First-principles data

Task: estimate the GGA-PBEsol result for the ordered Sc0.5Al0.5N (001) surface in I4_1/amd, No. 141 (t_film = 4.2 Å).
Answer: electron affinity 2.59 eV